LAK predicts that Sn2Pb2MgSe5 (100) (space group Imm2, #44) (8.3 Å film) (remark: doubtful: it includes the strain energy of another functional's geometry) has a surface energy of 0.17 J/m2. HSE predicts that ordered RuGe0.5Si0.5 (110) (space group Fm-3m, #225) (6.3 Å film) (remark: doubtful: it includes the strain energy of another functional's geometry) has a surface energy of 1.74 J/m2. HISS gives the (010) surface of Ag2TlAsS4 (space group I222) (16.9 Å film) (remark: doubtful: it includes the strain energy of another functional's geometry) a surface energy of 0.15 J/m2. vdW-DF3-opt1 predicts that the (101) surface of V4WRu (space group P4/mmm) (11.3 Å film) (remark: doubtful: it includes the strain energy of another functional's geometry) has a surface energy of 3.33 J/m2. PET-OMAD-S+D3(BJ) (machine-learned potential) gives the (010) surface of Mg2Cd2STe3 (space group Cm) (8.9 Å film) a surface energy of 0.52 J/m2. r²SCAN gives Cu2AgPt (110) (space group P4/mmm, #123) (5.9 Å film) a surface energy of 1.64 J/m2. HISS gives alpha-FeSi2 (110) (7.6 Å film) (remark: doubtful: it includes the strain energy of another functional's geometry) a surface energy of 2.42 J/m2. r2SCAN+SOC predicts that Mo2Ti3 (0001) (space group R-3m, #166) (9.1 Å film) has a surface energy of 2.46 J/m2. PET-MAD-S 1.6 (machine-learned potential) predicts that Cu2Pd3Mg (10-10) (space group P-3m1, #164) (3.7 Å film) has a surface energy of 1.75 J/m2. GGA-PBEsol predicts that the (100) surface of BaAgCuSb2 (space group P4/nmm) (4.7 Å film) has a surface energy of 0.65 J/m2. r²SCAN gives Cu3Ag2 (10-11) (space group R-3m, #166) (7.0 Å film) a surface energy of 1.18 J/m2. r2SCAN+SOC predicts that BaSi2 (10-11) (space group P6/mmm, #191) (11.6 Å film) (remark: doubtful: the reference from which the result counts may be unsound) has a surface energy of 0.39 J/m2. LDA gives Al3AsSb2 (10-10) (space group P63mc, #186) (3.7 Å film) a surface energy of 0.57 J/m2. r²SCAN predicts that ZnCa2N2 (100) (space group I4/mmm, #139) (7.1 Å film) has a surface energy of 1.37 J/m2. optB88-vdW predicts that Cu2Ni3 (10-11) (space group R-3m, #166) (8.5 Å film) (remark: doubtful: it includes the strain energy of another functional's geometry) has a surface energy of 2.40 J/m2. HSE predicts that RhScAs (10-10) (space group P-62m, #189) (5.7 Å film) (remark: doubtful: it includes the strain energy of another functional's geometry) has a surface energy of 1.72 J/m2. optB88-vdW predicts that NiIr4Ru4 (001) (space group I4/mmm, #139) (7.5 Å film) (remark: doubtful: it includes the strain energy of another functional's geometry) has a surface energy of 3.23 J/m2. r²SCAN gives the (0001) surface of Mg3Hf3Zr (space group P63/m) (9.9 Å film) a surface energy of 1.37 J/m2. optPBE-vdW predicts that Cd2MgS3 (010) (space group Cmc21, #36) (7.1 Å film) (remark: doubtful: it includes the strain energy of another functional's geometry) has a surface energy of 0.52 J/m2. GGA-PBEsol gives GaInAgLa (110) (space group F-43m, #216) (5.0 Å film) a surface energy of 0.86 J/m2. GGA-PBEsol predicts that Ir2Ti3Ge3 (10-10) (space group P-62m, #189) (6.1 Å film) has a surface energy of 2.23 J/m2. PET-OMat-S (machine-learned potential) gives the (101) surface of RhNi4 (space group I4/mmm) (10.0 Å film) a surface energy of 2.26 J/m2. PET-OMat-S (machine-learned potential) predicts that Cu2Co (001) (space group I4/mmm, #139) (16.5 Å film) has a surface energy of 1.59 J/m2. HSE predicts that the (110) surface of Rb2LaOsO6 (space group Fm-3m) (12.1 Å film) (remark: doubtful: it includes the strain energy of another functional's geometry) has a surface energy of 0.71 J/m2. GGA-PBEsol gives GaNiPtSc (10-10) (space group P63mc, #186) (14.4 Å film) a surface energy of 2.08 J/m2. SevenNet-l3i5 (machine-learned potential) gives the (10-10) surface of RuRh2Ga3 (space group P-3m1) (11.0 Å film) a surface energy of 1.76 J/m2. HSE gives the (0001) surface of V2Ru (space group P-3m1) (13.3 Å film) (remark: doubtful: it includes the strain energy of another functional's geometry) a surface energy of 2.99 J/m2. LDA gives GaFeSc4 (110) (space group C2/c, #15) (12.5 Å film) (remark: doubtful: it includes the strain energy of another functional's geometry) a surface energy of 1.18 J/m2. SevenNet-0 (machine-learned potential) predicts that TiRbSe2 (001) (space group C2/c, #15) (11.0 Å film) has a surface energy of 0.49 J/m2. mBEEF predicts that the (010) surface of Sr2GeNAs (space group P21/m) (7.9 Å film) (remark: doubtful: it includes the strain energy of another functional's geometry) has a surface energy of 0.45 J/m2. HSE predicts that GaMg4Ba5 (110) (space group P4/mmm, #123) (8.8 Å film) (remark: doubtful: it includes the strain energy of another functional's geometry) has a surface energy of 0.43 J/m2. r²SCAN predicts that Al2CuNi3 (101) (space group P4/mmm, #123) (8.2 Å film) has a surface energy of 2.38 J/m2.